First-principles data

Formula; Space group; System; Method; Computed band gap [eV]; expt.
WSi8; I4/mmm; in the unit cell of WAl8; HSEsol; 0.00; -
MoCr7; I4/mmm; under an applied pressure of 6 GPa; HSE06; 0.00; -
CaMg5Se6; C2/m; (100) biaxial strain, ε_∥ = +1.6%, ε_⊥ = 0; GGA-PBEsol; 1.99; -
Cd5S3Te2; Imm2; +1.5% biaxial strain in the (010) plane, other dimensions held; HSE06; 1.09; CdS0.6Te0.4 (alloy): optical gap = 1.54 eV (film, direct allowed transition, Tauc plot)